formula; symmetry; method; net magnetic moment μ [μB/atom]
Sc₄CoZnGa₂; R3̄m; GGA-PBEsol; 0.1